First-principles data

## h-BN-like Al₀.₇₅Sc₀.₂₅N with 16.7% La substitution on the cation sublattice, layers constrained to be planar, pinned to the wurtzite polymorph's (0001) surface mesh, biaxial in-plane strain of +3%, cation disorder from a single Al₂₈Sc₁₂La₈N₄₈ SQS
r2SCAN+rVV10 results
volume per cation site: 24.35 Å³
c/a ratio: 1.352
mean in-plane stress (positive if tensile): -7.0 GPa

## ZrO₂:Si (polar orthorhombic, Pca2_1) with Si on 3.12% of cation sites and 3.12% of O sites vacant, the vacancies uncompensated, zero stress, single Zr₃₁SiO₆₂ SQS, homogeneous polarization switching via the tetragonal phase
r2SCAN+rVV10 results
volume per cation site (at the transition state): 33.80 Å³
calculated band gap (at the transition state): 1.33 eV

## wurtzite GaN with Zn on 8.33% of the cation sites and Hf on 8.33% of the cation sites, stress-free, one quasi-random Ga40Zn4Hf4N48 cell
r2SCAN+rVV10 results
volume per cation site: 23.30 Å³
c/a ratio: 1.612
mean internal parameter u: 0.3798

## polar orthorhombic (Pca21) ZrO2 with Al on 6.25% of the cation sites and compensating vacancies on 1.56% of the O sites, (001) film at -2% biaxial strain, one quasi-random Zr30Al2O63 cell
r2SCAN+rVV10 results
volume per cation site: 32.66 Å³
mean polar displacement of the anions from their fluorite sites: 0.247 Å
mean in-plane stress (positive if tensile): -8.8 GPa

## antipolar orthorhombic (Pbca) HfO2 with Si on 12.5% of the cation sites, with the dopants filling adjacent cation planes in turn, normal to the polar phase's c axis, Hf₂₈Si₄O₆₄ periodic cell, no epitaxial constraint, relaxed lattice
r2SCAN+rVV10 results
volume per cation site: 32.39 Å³

## antipolar orthorhombic (Pbca) Hf0.5Zr0.5O2 with Ge on 18.8% of the cation sites, stress-free, one quasi-random Hf13Zr13Ge6O64 cell
r2SCAN+rVV10 results
volume per cation site: 32.51 Å³

## wurtzite GaN alloyed with In at 33.3% of the cation sites, (0001)-oriented film at 0% biaxial strain, single Ga₃₂In₁₆N₄₈ special quasirandom structure
r2SCAN+rVV10 results
volume per cation site: 25.15 Å³
c/a ratio: 1.623
mean internal parameter u: 0.3776
mean in-plane stress (positive if tensile): 0.0 GPa

## wurtzite-structure AlN containing 8.33 at.% magnesium and 8.33 at.% titanium relative to total cations, (0001)-oriented film at +1% biaxial strain, single Al₄₀Mg₄Ti₄N₄₈ special quasirandom structure
r2SCAN+rVV10 results
volume per cation site: 21.61 Å³
c/a ratio: 1.554
mean internal parameter u: 0.3884
mean in-plane stress (positive if tensile): 4.1 GPa

## wurtzite AlN alloyed with Er at 16.7% of the cation sites, cell and ions relaxed to zero stress, single Al₄₀Er₈N₄₈ SQS cell
r2SCAN+rVV10 results
volume per cation site: 22.71 Å³
c/a ratio: 1.575
mean internal parameter u: 0.3865

## h-BN-like GaN with 8.33% Er substitution on the cation sublattice, layers constrained to be planar, cell and ions relaxed to zero stress, single Ga₄₄Er₄N₄₈ SQS cell
r2SCAN+rVV10 results
volume per cation site: 22.99 Å³
c/a ratio: 1.399

## polar o-HfO₂ co-doped on the cation sublattice with In (3.12%) and Nb (3.12%), fully relaxed, one Hf₃₀InNbO₆₄ SQS, lowest unconstrained polarization switching pathway found for 32 f.u.
r2SCAN+rVV10 results
volume per cation site (at the transition state): 32.86 Å³
calculated band gap (at the transition state): 3.74 eV

## polar orthorhombic (Pca21) HfO2 with Bi on 12.5% of the cation sites and compensating vacancies on 3.12% of the O sites, stress-free, one quasi-random Hf28Bi4O62 cell
r2SCAN+rVV10 results
volume per cation site: 34.38 Å³
mean polar displacement of the anions from their fluorite sites: 0.248 Å

## Al-doped tetragonal (P42/nmc) Hf₀.₅Zr₀.₅O₂ with Al on 6.25% of cation sites and compensating vacancies on 1.56% of O sites, in-plane lattice fixed to the polar phase's (111) plane at +1% biaxial strain, most stable orientation of this phase, one Hf₁₅Zr₁₅Al₂O₆₃ special quasirandom structure
r2SCAN+rVV10 results
remark: the tetragonal cell is distorted, and is tetragonal only on average
volume per cation site: 33.25 Å³
mean in-plane stress (positive if tensile): 0.6 GPa

## polar o-phase of HfO₂ (Pca2₁), (001) film, +3% biaxial strain, homogeneous switching with exchange of the polar and spacer layers
r2SCAN+rVV10 results
volume per cation site (at the transition state): 35.36 Å³
calculated band gap (at the transition state): 5.61 eV

## zinc blende AlN with B on 12.5% of the cation sites, stress-free, one quasi-random Al42B6N48 cell
r2SCAN+rVV10 results
volume per cation site: 19.55 Å³

## wurtzite GaN alloyed with Lu at 16.7% of the cation sites, (0001) film biaxially strained by +3%, one Ga₄₀Lu₈N₄₈ SQS, P reversal in 48 f.u., lowest path found, path unconstrained
r2SCAN+rVV10 results
volume per cation site (at the transition state): 25.22 Å³
c/a ratio (at the transition state): 1.531
calculated band gap (at the transition state): 1.80 eV

## non-polar orthorhombic (Pbcn) HfO2 with Pb on 3.12% of the cation sites and compensating vacancies on 1.56% of the O sites, stress-free, one quasi-random Hf31PbO63 cell
r2SCAN+rVV10 results
volume per cation site: 36.50 Å³

## Hf₀.₅Zr₀.₅O₂:Sn (polar orthorhombic, Pca2_1) with Sn on 6.25% of cation sites and 1.56% of O sites vacant, the vacancies uncompensated, zero stress, single Hf₁₅Zr₁₅Sn₂O₆₃ SQS, homogeneous polarization switching via the tetragonal phase
r2SCAN+rVV10 results
volume per cation site (at the transition state): 33.70 Å³
calculated band gap (at the transition state): 3.19 eV

## wurtzite GaN alloyed with Sc at 8.33% of the cation sites, (0001)-oriented film at -2% biaxial strain, single Ga₄₄Sc₄N₄₈ special quasirandom structure
r2SCAN+rVV10 results
volume per cation site: 22.44 Å³
c/a ratio: 1.672
mean internal parameter u: 0.3724
mean in-plane stress (positive if tensile): -8.8 GPa

## non-polar orthorhombic (Pbcn) HfO2 with Gd on 6.25% of the cation sites and Nb on 6.25% of the cation sites, stress-free, one quasi-random Hf28Gd2Nb2O64 cell
r2SCAN+rVV10 results
volume per cation site: 36.63 Å³

## polar orthorhombic (Pca21) ZrO₂ with Dy on 12.5% of the cation sites and compensating vacancies on 3.12% of the O sites, cell and ions relaxed to zero stress, single Zr₂₈Dy₄O₆₂ SQS cell
r2SCAN+rVV10 results
remark: a more distorted form of the stress-free polar phase is lower
volume per cation site: 34.78 Å³
mean polar displacement of the anions from their fluorite sites: 0.243 Å

## orthorhombic antipolar ZrO₂ (space group No. 61, Pbca) containing lithium on 6.25% of its cation sites and charge-balancing oxygen vacancies on 4.69% of its O sites, cell and ions relaxed to zero stress, single Zr₃₀Li₂O₆₁ SQS cell
r2SCAN+rVV10 results
volume per cation site: 33.69 Å³

## polar orthorhombic (Pca21) Hf₀.₅Zr₀.₅O₂ with Mg on 3.12% of the cation sites and compensating vacancies on 1.56% of the O sites, in-plane lattice fixed to the polar phase's (001) plane at -2% biaxial strain, most stable orientation of this phase, one Zr₁₆Hf₁₅MgO₆₃ special quasirandom structure
r2SCAN+rVV10 results
volume per cation site: 33.38 Å³
mean in-plane stress (positive if tensile): -1.4 GPa

## wurtzite AlN alloyed with In at 16.7% of the cation sites, (0001) epitaxial film, biaxial strain of +1%, alloy modelled by one Al₄₀In₈N₄₈ SQS, spatially uniform P reversal passing through hexagonal BN-like layers
r2SCAN+rVV10 results
volume per cation site (at the transition state): 20.36 Å³
c/a ratio (at the transition state): 1.430
calculated band gap (at the transition state): 2.87 eV